Computed values

Fr2BaSrF6 [Fm-3m], -2% biaxial strain in the (111) plane / r2SCAN+D3(BJ) (remark: doubtful: the cell may not be fully relaxed) / average volume per atom: 23 Å3/atom
Al3P2As [C2/m] / PET-OMAD-S (machine-learned potential) / average volume per atom: 22 Å3/atom